At the r2SCAN+rVV10 level, Sr2MgBr6 [P21/c] shows a Mg–Br nearest-neighbor distance of 2.62 Å and a Sr–Br nearest-neighbor distance of 3.05 Å. According to r2SCAN meta-GGA, YPtIn6 [P4/mmm] has a minimum In–In interatomic distance of 2.71 Å, a Pt–In nearest-neighbor distance of 2.76 Å and an Y–In nearest-neighbor distance of 3.47 Å. At the r2SCAN meta-GGA level, Ti3Ni2Ga3 [P-62m] shows a Ti–Ni nearest-neighbor distance of 2.51 Å and a Ni–Ga nearest-neighbor distance of 2.58 Å. According to r2SCAN+rVV10, Cs2Ag2ThSe4 [C2/m] has an Ag–Se nearest-neighbor distance of 2.68 Å, a Th–Se nearest-neighbor distance of 2.92 Å and a Cs–Se nearest-neighbor distance of 3.58 Å. According to r2SCAN+rVV10, La6Sb2As3Te [C2/m] has a La–As nearest-neighbor distance of 3.07 Å, a La–Sb nearest-neighbor distance of 3.22 Å and a La–Te nearest-neighbor distance of 3.27 Å. According to r2SCAN meta-GGA, CaYNi2Ge4 [Amm2] has a Ni–Ge nearest-neighbor distance of 2.28 Å, a Ca–Ge nearest-neighbor distance of 3.10 Å and an Y–Ni nearest-neighbor distance of 3.11 Å. According to r2SCAN meta-GGA, Ti2CrNiRh2Al2 [P-4m2] has a Ni–Al nearest-neighbor distance of 2.58 Å, a Rh–Al nearest-neighbor distance of 2.58 Å, a Ti–Ni nearest-neighbor distance of 2.60 Å, a Ti–Rh nearest-neighbor distance of 2.60 Å and a Ti–Cr nearest-neighbor distance of 2.61 Å. According to r2SCAN meta-GGA, NaAlH3BP2O10 [C2/c] has a H–O nearest-neighbor distance of 0.97 Å, a B–O nearest-neighbor distance of 1.46 Å, a P–O nearest-neighbor distance of 1.52 Å, an Al–O nearest-neighbor distance of 1.87 Å and a Na–O nearest-neighbor distance of 2.46 Å. According to r2SCAN+rVV10, Rb2Ag2TiSe4 [C222] has a Ti–Se nearest-neighbor distance of 2.43 Å, an Ag–Se nearest-neighbor distance of 2.63 Å and a Rb–Se nearest-neighbor distance of 3.49 Å. At the r2SCAN meta-GGA level, CaIr2SiAs [P4/nmm] shows an Ir–Si nearest-neighbor distance of 2.37 Å, an Ir–As nearest-neighbor distance of 2.45 Å and a Ca–As nearest-neighbor distance of 3.18 Å. According to r2SCAN meta-GGA, AuScO3 [Cmmm] has an Au–O nearest-neighbor distance of 1.96 Å and a Sc–O nearest-neighbor distance of 2.04 Å. According to r2SCAN meta-GGA, LiYb(CO3)2 [C2/c] has a C–O nearest-neighbor distance of 1.27 Å, a Li–O nearest-neighbor distance of 1.85 Å and an Yb–O nearest-neighbor distance of 2.34 Å.